Simulation summary

* Sc1 Se1 Te1 (No. 63): r²SCAN, intrinsic part, bands filled at 300 K unconventional spin Hall conductivity (r²SCAN, spin polarisation along the spin flow) 20 ħ/e S/cm, r2SCAN SHC 16 ħ/e S/cm
* Te1 Zr3 (No. 82): r²SCAN, intrinsic part, bands filled at 300 K unconventional spin Hall conductivity (r²SCAN, spin polarisation along the spin flow) 23 ħ/e S/cm, r2SCAN SHC -116 ħ/e S/cm
* In1 Mg3 (No. 194): r²SCAN, intrinsic part, bands filled at 300 K unconventional spin Hall conductivity (r²SCAN, spin polarisation along the spin flow) 49 ħ/e S/cm, r2SCAN SHC -145 ħ/e S/cm
* Ti2GeC MAX phase (P63/mmc): r²SCAN, intrinsic part, bands filled at 300 K (remark: two meshes differ by 31) unconventional spin Hall conductivity (r²SCAN, spin polarisation along the spin flow) 44 ħ/e S/cm
* Hf4 S1 (No. 13): r²SCAN, intrinsic part, bands filled at 300 K unconventional spin Hall conductivity (r²SCAN, spin polarisation along the spin flow) 84 ħ/e S/cm, r2SCAN SHC -116 ħ/e S/cm
* Ge4 Y3 (No. 63): r²SCAN, intrinsic part, bands filled at 300 K unconventional spin Hall conductivity (r²SCAN, spin polarisation along the spin flow) 31 ħ/e S/cm, r2SCAN SHC -42 ħ/e S/cm
* As3 Bi4 Se1 (No. 6): r²SCAN, intrinsic part, bands filled at 300 K unconventional spin Hall conductivity (r²SCAN, spin polarisation along the spin flow) 148 ħ/e S/cm, r2SCAN SHC 286 ħ/e S/cm
* C1 Mo3 Re2 (No. 213): r²SCAN, intrinsic part, bands filled at 300 K unconventional spin Hall conductivity (r²SCAN, spin polarisation along the spin flow) 0 ħ/e S/cm, r2SCAN SHC -63 ħ/e S/cm